single Ta atom on freestanding 1T-ZrS₂ monolayer with one S vacancy in the top S layer, adsorption site on approach from below by r2SCAN+rVV10 (remark: the spin state depends on the k-mesh) => m_Hirshfeld(Ta) 0.10 μB, total magnetic moment 1 μB
Ta (single atom) / free-standing pristine 1L 1T-PtSe₂, at its landing site by r2SCAN+rVV10 (remark: the spin state depends on the k-mesh) => m_Hirshfeld(Ta) 0.16 μB, total magnetic moment 1 μB
Ta adatom on a free-standing 1T-TiS₂ monolayer with a nearest-neighbour S divacancy across the layer, one vacancy in the top and one in the bottom face, at its landing site by r2SCAN+rVV10 (remark: the spin state depends on the k-mesh) => m_Hirshfeld(Ta) 0.05 μB, total magnetic moment 0.01 μB